Simulation summary

- Y2AgCu4Ga3 (C222): LDA density of states within about 0.4 eV of the Fermi level 0.541 states/eV per atom
- ScCr6Ge6 (P6/mmm), (10-11) surface, 7.6 Å film: PBEsol (remark: doubtful: the cells may be in different spin or electronic states, so their differences needn't come from the stated change) work function 4.6 eV
- GeS6SiSr2 (No. 225): HSE06 (remark: doubtful: the cell and its end members may not have kept one structure) energy of mixing from SrSiS3 and SrGeS3 in the Pm-3m structure -9.295 meV/atom
- VSn4S5Se5 (P3m1), neutral Li interstitial, 45-atom cell: r2SCAN+D3(BJ) (remark: doubtful: the cells may differ in a second way, such as a distortion that only some of them made, so their differences needn't come from the stated change) net spin moment of the cell 3.452 μB, largest spin moment on one atom 1.761 μB
- CIn2Ni6 (No. 225), neutral vacant indium site, 36-atom cell, μ_i = μ_i(pure element): PBEsol formation energy 2.2 eV
- MgMn2F6 (R-3), (0001) surface, 10.1 Å film: LDA+U (remark: doubtful: it includes the strain energy of another functional's geometry) surface energy 0.2 J/m²
- InGa3P2As2 (P3m1), neutral As vacancy (next to 4 Ga), 32-atom cell: HSE06 calculated widest gap near the Fermi level 0.417 eV, calculated gap between filled and empty levels 0.000 eV
- Ag2Au4Pd5 (No. 2), (010) surface, t_film = 4.8 Å: HSE06 work function 5.1 eV
- N7Sc6Y (No. 71), sulfur substitutional on nitrogen (site 4 of 4), 1 out of 14: PBEsol substitution energy 0.5 eV
- Cu4Ni4Pt (No. 139): rVV10 density of states within about 0.2 eV of the Fermi level 1.030 states/eV per atom
- Ge2N4Zr (No. 9), indium substitutional on zirconium, doped with 16.7% indium: HSE06 calculated widest gap near the Fermi level 1.547 eV, calculated gap between filled and empty levels 1.547 eV, net spin moment of the cell 1 μB, largest spin moment on one atom 0.599 μB
- Mg3Zn8Al (R3m), Ge substituting for Al, 1 in 4: r2SCAN (remark: doubtful) density of states within about 0.4 eV of the Fermi level 0.247 states/eV per atom